CaGeN₂ in R3̄m by DFT-PBE -> density 5.06 g/cm³, energy above competing phases 286 meV/atom, cohesive energy 4.37 eV/atom
NaMnIO6 in P312 by r2SCAN+U (remark: the magnetic order is undecided) -> largest atomic moment 2.62 μB, magnetisation 0.31 T, lead of parallel spins over the best other order 0.0 meV per magnetic atom
K2MnAuF8 in C2/m by r2SCAN+U+rVV10 -> formation energy -2.39 eV per atom
lutetium iodide in R3̄ by HSE06+D3 -> theoretical least direct gap 4.03 eV, density 6.00 g/cm³, energy above competing phases -305 meV/atom; vs measured: band gap = 4.2 eV, density = 5.68 g/cm³
InI3 in P21/c by r2SCAN+rVV10 -> formation energy -0.58 eV per atom; vs measured: formation enthalpy = -56.5 kcal/mol (298 K)
NiRuP in F4̄3m by DFT-r2SCAN -> volume 12.7 Å³ per atom
molybdenum oxytrichloride in P4₂nm by r2SCAN+rVV10 -> volume 22.2 Å³ per atom
NaBaPO₄ in P3m1 by DFT-HSE06 -> magnetic moment 0.00 μB per atom